First-principles data

Calculations on Sb migration by the vacancy mechanism in ScAl in Pm-3m (on Sc's site, paired with a vacancy of Sc) with RPBE on r2SCAN geometries (remark: the same calculation in r2SCAN missed its lab check; the whole cell distorts, so it may depend on the cell's size; may not be converged with the cell's size; an upper bound) yield an activation energy of diffusion at a fixed vacancy concentration of 0.51 eV.
Calculations on vacancy-mediated migration of Cu in AlIr in Pm-3m (on Al's site, paired with a vacancy of Al) with r²SCAN (remark: this method missed its lab check; the ideal crystal is unstable in this method; may not be converged with the cell's size; an upper bound) yield an activation energy of diffusion at a fixed vacancy concentration of 2.76 eV.
Calculations on vacancy-mediated migration of Ga in Al3Ni2 in P-3m1 (on Al's site, paired with a vacancy of Al) with PBEsol on r2SCAN geometries (remark: the same calculation in r2SCAN missed its lab check; an upper bound) yield an activation energy of diffusion at a fixed vacancy concentration of 0.56 eV.
Calculations on vacancy-mediated migration of Si in MoC in P-6m2 (on Mo's site, paired with a vacancy of Mo) with optB86b-vdW on r2SCAN geometries (remark: the same calculation in r2SCAN missed its lab check) yield an activation energy of diffusion at a fixed vacancy concentration of 2.15 eV.
With RPBE on r2SCAN geometries, we obtain for Ag migration by the vacancy mechanism in NbN in P-6m2 (on Nb's site, paired with a vacancy of Nb) (remark: the same calculation in r2SCAN missed its lab check) an activation energy of diffusion at a fixed vacancy concentration of 2.11 eV.
With r²SCAN, we obtain for vacancy-mediated migration of Pd in TaB2 in P6/mmm (on Ta's site, paired with a vacancy of Ta) (remark: this method missed its lab check; the ideal crystal is unstable in this method) an activation energy of diffusion at a fixed vacancy concentration of 4.99 eV.
Calculations on vacancy-mediated migration of Hf in Al3Ru2 in I4/mmm (starting from Hf on Ru's site and a vacancy of Ru, whose lowest pair has Hf moved to Al's site) with RPBE on r2SCAN geometries (remark: the same calculation in r2SCAN missed its lab check; an upper bound) yield an activation energy of diffusion at a fixed vacancy concentration of 2.64 eV.
With r²SCAN, we obtain for Bi migration by the vacancy mechanism in Pd2Si in P-62m (on Pd's site, paired with a vacancy of Pd) (remark: this method missed its lab check) an activation energy of diffusion at a fixed vacancy concentration of 0.79 eV.
Calculations on Pt migration by the vacancy mechanism in TiTaN2 in I41/amd (an ordered alloy, on N's site, paired with a vacancy of N) with r²SCAN (remark: this method missed its lab check) yield an activation energy of diffusion at a fixed vacancy concentration of 2.47 eV.
With r²SCAN, we obtain for V_{N}-mediated Sb_{N} diffusion in AlTiN2 in I41/amd (an ordered alloy) (remark: this method missed its lab check) an activation energy of diffusion at a fixed vacancy concentration of 2.52 eV.
With PBEsol on r2SCAN geometries, we obtain for vacancy-mediated migration of Bi in TaN in P-6m2 (on N's site, paired with a vacancy of N) (remark: the same calculation in r2SCAN missed its lab check; a structure wasn't relaxed in its final electronic state) an activation energy of diffusion at a fixed vacancy concentration of 3.73 eV.
Calculations on vacancy-mediated migration of Zn in TiRu in Pm-3m (on Ti's site, paired with a vacancy of Ti) with RPBE on r2SCAN geometries (remark: the same calculation in r2SCAN missed its lab check; may not be converged with the cell's size; an upper bound) yield an activation energy of diffusion at a fixed vacancy concentration of 2.75 eV.
Calculations on Ta migration by the vacancy mechanism in Nb4N3 in I4/mmm (on Nb's site, paired with a vacancy of Nb) with RPBE on r2SCAN geometries (remark: the same calculation in r2SCAN missed its lab check) yield an activation energy of diffusion at a fixed vacancy concentration of 3.24 eV.
With PBEsol on r2SCAN geometries, we obtain for vacancy-mediated migration of W in AlOs in Pm-3m (on Al's site, paired with a vacancy of Al) (remark: the same calculation in r2SCAN missed its lab check) an activation energy of diffusion at a fixed vacancy concentration of 5.42 eV.
Calculations on Si migration by the vacancy mechanism in MoP in P-6m2 (on P's site, paired with a vacancy of P) with optB86b-vdW on r2SCAN geometries (remark: the same calculation in r2SCAN missed its lab check) yield an activation energy of diffusion at a fixed vacancy concentration of 1.94 eV.
Calculations on Au migration by the vacancy mechanism in HfC in Fm-3m (on Hf's site, paired with a vacancy of Hf) with PBEsol on r2SCAN geometries (remark: the same calculation in r2SCAN missed its lab check; an upper bound; a lower path may be missing) yield an activation energy of diffusion at a fixed vacancy concentration of 1.61 eV.
With r²SCAN, we obtain for K migration by the vacancy mechanism in VN in P-6m2 (on V's site, paired with a vacancy of V) (remark: this method missed its lab check; a structure wasn't relaxed in its final electronic state) an activation energy of diffusion at a fixed vacancy concentration of 1.65 eV.
Calculations on vacancy-mediated migration of Na in Al2Pt in Fm-3m (on Al's site, paired with a vacancy of Al) with optB86b-vdW on r2SCAN geometries (remark: the same calculation in r2SCAN missed its lab check) yield an activation energy of diffusion at a fixed vacancy concentration of 0.59 eV.
With optB86b-vdW on r2SCAN geometries, we obtain for vacancy-mediated migration of Ir in HfN in Fm-3m (on N's site, paired with a vacancy of N) (remark: the same calculation in r2SCAN missed its lab check) an activation energy of diffusion at a fixed vacancy concentration of 3.28 eV.